1. SiH3 on the (321) surface of molybdenum precovered with 7.2 bromine atoms per nm², periodic surface cell of 1.11 square nanometres: RPBE//rev-vdW-DF2 (remark: the same calculation in rev-vdW-DF2 missed its lab check on clean surfaces; an adsorbed state may be short-lived) E_form using SiH4 gas and H2 gas as references -0.66 eV, adsorption energy difference from the bare surface (positive if weaker) 1.23 eV
2. α-cristobalite SiO2(101) at a surface chlorine coverage of 4.9 nm⁻², surface Cl atom (bonded to O of the adsorbate; 0.6 Å above the adsorbate-free surface's top heavy atom) beside reacted O3 (turned into ClO3 (with Cl from the slab, on Si)), adsorption density 0.61 nm⁻²: r2SCAN on r2SCAN+rVV10 geometries (remark: other products may be lower; less sure, as electrons probably drifted into a level that the hole pulls down) QTAIM charge of Cl in the presence of the core hole, including the hole's charge 0.44 e
3. amorphous Ga-Zn oxide (Ga:Zn = 5:1), O atom (bonded to 2 Ga and 2 Zn; to 2 Ga and 1 Zn without the defect; 2.83 Å from the defect) at an O vacancy holding one H (charge -1; as H on metal; the missing O was bonded to 3 Ga; nearest metals Ga at 1.8 Å, Ga at 1.8 Å, Ga at 2.5 Å, Ga at 3.4 Å and Ga at 3.7 Å): LAK on r2SCAN geometries (remark: such values missed their lab check; a learned potential made the glass; metals trap two of the electrons; the sign means little, as η is near 1) ¹⁷O quadrupolar coupling constant C_Q 2.75 MHz
4. 4H-SiC(000-1), with one H on each top C atom, recoil ejection of Si from the surface, kick along the outward normal to the Si atom, which has 4 Si-C bonds to the surface and lies 1.70 Å below the highest atom, 0.98 nm² cell at 0 K, one trajectory after a recoil of 17.81 eV: r2SCAN molecular dynamics Si kinetic energy perpendicular to the surface at 54.55 fs 0.98 eV, Si kinetic energy perpendicular to the surface at 78.99 fs 0.38 eV, Si kinetic energy perpendicular to the surface at 111.68 fs 0.29 eV